Computed values

hexagonal Li₃ZnInSi₂ in P6₃mc, hexagonal by r2SCAN+rVV10 => net magnetization 0.0 μB/atom